Calculated properties

Q: What does r²SCAN give for K2TiMoO6 (#107)?
A: The magnetic moment is 0.00 μ_B/atom.

Task: estimate the r²SCAN result for LuW3C (P4/mmm).
Answer: magnetic moment 0.00 μ_B/atom

Task: estimate the r2SCAN+rVV10 result for TiGeO4 (#18).
Answer: magnetic moment 0.00 μ_B/atom

Task: estimate the r2SCAN+rVV10 result for AgCdInS3 (#8).
Answer: magnetic moment 0.00 μ_B/atom